First-principles data

MACE-MPA-0 (machine-learned potential) predicts that Zr2Ta3C5 (space group C2/m) has an E_f of -0.78 eV per atom.